Calculated properties

Ir1 Sn1 Y1 in Pnma, No. 62, r2SCAN structure, axes b < a < c; LAK; average Fermi velocity 5.58 ×10⁵ m/s
Ni2 Sb1 Te2 in P6_3/mmc, No. 194, r2SCAN structure; GGA-PBEsol (remark: without dispersion, so weakly bound layers or chains may lie too far apart); average Fermi velocity 4.75 ×10⁵ m/s
Co1 P1 Zr1 in Pnma, No. 62, r2SCAN structure, axes b < a < c; GGA-PBEsol; average Fermi velocity 2.40 ×10⁵ m/s
Nb5Pd4As4 in I4/m, r2SCAN structure; LAK; average Fermi velocity 3.15 ×10⁵ m/s
B4 Ir4 La1 in P4_2/n, No. 86, r2SCAN structure; r²SCAN; average Fermi velocity 3.68 ×10⁵ m/s
Pd4 S1 in P-42_1c, No. 114, r2SCAN structure; r²SCAN; average Fermi velocity 3.05 ×10⁵ m/s
Au1 Ni2 Sn4 in R-3m, No. 166, r2SCAN structure; GGA-PBEsol; average Fermi velocity 8.15 ×10⁵ m/s
Ba1 Se3 Ta1 in P6_3/mmc, No. 194, r2SCAN structure; r²SCAN with spin–orbit coupling (remark: without dispersion, so weakly bound layers or chains may lie too far apart); average Fermi velocity 4.57 ×10⁵ m/s
tetragonal SnP, r2SCAN structure; LAK; average Fermi velocity 14.3 ×10⁵ m/s
B4 Mg1 Os3 in Cmcm, No. 63, r2SCAN structure, axes a < c < b; HSE06; average Fermi velocity 5.35 ×10⁵ m/s
Ba1 Pd1 in Cmcm, No. 63, r2SCAN structure, axes a < c < b; GGA-PBEsol; average Fermi velocity 4.98 ×10⁵ m/s
Ba1 Bi2 Pd2 in P2_1/m, No. 11, r2SCAN structure, axes b < a < c; LAK (remark: without dispersion, so weakly bound layers or chains may lie too far apart); average Fermi velocity 5.93 ×10⁵ m/s